DFT results

Within MACE-MPA-0+D3(BJ) (machine-learned potential), SeI2 (No. 136) is found to have an elastic stiffness coefficient c44 of 0.69 GPa and a Poisson's ratio (Voigt–Reuss–Hill average) of 0.337.
Within GGA-PBE, ScV5Si5 (No. 12) is found to have a V/N of 14 Å3/atom.
Within GGA-PBEsol, Hf3GeO8 (No. 115) is found to have a V/N of 11 Å3/atom.
Within EAM (force field), Pt2NiAg2Cu7 (Pmm2) is found to have a V/N of 13 Å3/atom.